Computed values

compound & space group & functional & magnetic moment [Bohr magnetons per atom] \\
\hline
LuOTe & I4/mmm, #139 & GGA-PBE & 0.00 \\
tetragonal potassium hexachlorostannate & - & GGA-PBE & 0.00 \\
Tl2NbVO6 & Imm2, #44 & r²SCAN & 0.00 \\
CaCu2Ga2 & I4/mmm & r²SCAN & 0.00 \\
Ba(OH)2·H2O & Pmc21, #26 & GGA-PBE & 0.00 \\
Hg3BeTe2Cl4 & Cc, #9 & r²SCAN+rVV10 & 0.00 \\
SbB2O4F & P1 & r²SCANh & 0.00 \\
Ni2ZnGe & Fm-3m, #225 & GGA-PBE & 0.00 \\
CsLi3Zn2Se4 & Imm2, #44 & r²SCAN & 0.00 \\
LaAlH6 & R-3m, #166 & r²SCAN & 0.00 \\
nickel metaborate & C2/c, #15 & r²SCAN+U & 0.00 \\
ScZrB4 & P6/mmm & r²SCAN & 0.00 \\